{"compound": "Cd3SSe2", "space_group": "Cm", "system": "V_Cd^{0} (site 4 of 6), 36-site supercell", "method": "PBE0", "remark": "doubtful", "total magnetic moment per cell [μ_B]": 2}
{"compound": "CaMgFeH6", "space_group": "F-43m", "system": "Al_Fe, substituted fraction x = 1/4", "method": "PW91", "remark": "doubtful", "total magnetic moment per cell [μ_B]": 0.407, "maximum spin magnetic moment on a single atom [μ_B]": 0.094}
{"compound": "SnSiC2", "space_group": "P3m1", "system": "V_Si^{0} (site 1 of 3), 36-site supercell", "method": "GGA-PBE", "remark": "doubtful: the moment doesn't fit the electron count, so bands are partly filled on this k-mesh", "total magnetic moment per cell [μ_B]": 1.659, "maximum spin magnetic moment on a single atom [μ_B]": 0.409}
{"compound": "WMoSe4", "space_group": "P-6m2", "system": "Re_Mo, substituted fraction x = 1/4", "method": "GGA-PBE", "remark": "doubtful", "total magnetic moment per cell [μ_B]": 0.246, "maximum spin magnetic moment on a single atom [μ_B]": 0.091}